DFT results

compound & space group & system & experiment & method & remark & result \\
\hline
Ga₂AlP₃ (100) surface & Cmc2₁ & 17.5 Å slab & - & MACE-MPA-0 (machine-learned potential) & - & surface energy 0.6 J/m2 \\
MgPbO2 & P4mm & sheet, 2 layers & - & PBE0@PBE & - & ionization potential (IP) 5.2 eV \\
AlSb & P3m1 & neutral Sb vacancy, under -0.75% of biaxial strain in the (0001) plane, 36-atom cell & - & DFT (r2SCAN) & doubtful & total magnetization of the cell 0.500 Bohr magnetons; largest local magnetic moment (spin contribution) 0.031 Bohr magnetons \\
Si₅CGe₄ & R3m & - & - & DFT-PBEsol & - & cell volume per atom 19 A^3/atom \\
Ni2PI & Pmn21 & (100) surface, 5.2 Å film & - & DFT-PBE & - & work function φ 5.3 eV \\
In₄CuAg (100) surface & I422 & 13.7 Å slab & - & DFT (r2SCAN) & - & work function φ 4.1 eV \\
SnCuO₂ & - & 2D slab & - & PBE+D3(BJ) & - & net magnetization 0.2 μB per atom \\
CrCuO₂ & C2/m & In replacing Cr, 1-in-8 replacement & undoped CrCuO2 (R-3m): band gap = 3.2 eV & AM05 & - & calculated largest eigenvalue gap in the neighborhood of the Fermi level 1.224 eV; calculated HOMO-LUMO gap 1.224 eV \\
Zr2Ta5C7 & C2/m & F substituting for C (site 3 of 4), 1 in 21 & - & DFT-PBE & - & electronic density of states near the Fermi level (within about 0.4 eV) 0.275 states/eV per atom \\
ordered Mg₀.₅Zn₀.₅O (11-20) surface & R-3m & 4.5 Å slab & - & DFT-PBEsol & - & surface energy 2.0 J/m2 \\
NiSi2 & Fm-3m & Cu substituting for Ni, 1 in 8 & - & DFT-PBE & - & lattice constant a 5.476 Å; average nearest-neighbor distance at the 8-coordinate dopant site 2.413 Å; ΔV_atom/V_atom 1.700 % \\
Nb₂CrCN₂ (001) surface & Immm & 4.6 Å slab & - & DFT-PBEsol & - & average distance from each atom to its closest neighbor 2.098 Å; height difference between the highest and lowest nuclei in the film 2.953 Å; shortest interatomic distance 2.068 Å \\
A15 V3Sn & Pm-3n & - & - & DFT (r2SCAN) & doubtful & electronic density of states near the Fermi level (within about 0.4 eV) 1.092 states/eV per atom \\
delafossite InAgO₂ & R-3m & Pb replacing Ag, 1-in-7 replacement & undoped InAgO2 (α, delafossite, R-3m): band gap = 1.9 eV & PBE+D3(BJ) & - & calculated largest eigenvalue gap in the neighborhood of the Fermi level 1.065 eV; calculated HOMO-LUMO gap 0.000 eV \\
HfBaGe₂Cl & Cc & Sn replacing Ge (4-fold site), 12.5% Sn doping & - & DFT-PBEsol & - & lattice constant a 16.27 Å; lattice parameter b 5.408 Å; c 6.113 Å; average nearest-neighbor distance at the 4-coordinate dopant site 2.836 Å; ΔV_atom/V_atom 1.633 % \\
InAlSc₄Y₂N₈ & P-1 & - & - & DFT-PBE & - & average distance from Al to its 6 nearest neighbors 2.231 Å \\